Computed values

At the phonons at Γ and the response to a field (r2SCAN+rVV10) level, BaMgHgSb2 (Pnma, No. 62) (temperature: 600, bands: hse06, carriers: electrons, doping: 19) shows a static permittivity, as AMSET was given it of 30.1 and a polar phonon's effective energy of 11 meV.
According to phonons at Γ and the response to a field (r2SCAN+rVV10), CaCd2Sb2 (P-3m1, No. 164) (temperature: 600, bands: hse06, carriers: holes, doping: 19) has a static permittivity, as AMSET was given it of 21.9 and a polar phonon's effective energy of 22 meV.
At the phonons at Γ and the response to a field (r2SCAN) level, demicheleite-(I) (BiSI) (temperature: 900, bands: hse06, carriers: electrons, doping: 19) shows a static permittivity, as AMSET was given it of 42.7 and a polar phonon's effective energy of 13 meV.
At the phonons at Γ and the response to a field (r2SCAN+rVV10) level, TaRe5Te8 (P1) (temperature: 600, bands: hse06, carriers: holes, doping: 19) shows a static permittivity, as AMSET was given it of 16.5 and a polar phonon's effective energy of 19 meV.
At the phonons at Γ and the response to a field (r2SCAN) level, Ag2ZnSiTe4 (I-42m, No. 121) (temperature: 600, bands: hse06, carriers: holes, doping: 19) shows a static permittivity, as AMSET was given it of 12.2 and a polar phonon's effective energy of 21 meV.
According to phonons at Γ and the response to a field (r2SCAN+rVV10), Cu3ScSe3 (R-3, No. 148) (temperature: 300, bands: hse06, carriers: electrons, doping: 19) has a static permittivity, as AMSET was given it of 21.0 and a polar phonon's effective energy of 29 meV.
At the phonons at Γ and the response to a field (r2SCAN+rVV10) level, ordered Mg0.5Cd0.5Sb2 (F222, No. 22) (temperature: 600, bands: hse06, carriers: holes, doping: 19) shows a static permittivity, as AMSET was given it of 20.1 and a polar phonon's effective energy of 13 meV.
According to phonons at Γ and the response to a field (r2SCAN+rVV10), rock-salt MgTe (temperature: 900, bands: hse06, carriers: electrons, doping: 19) has a static permittivity, as AMSET was given it of 21.6 and a polar phonon's effective energy of 32 meV.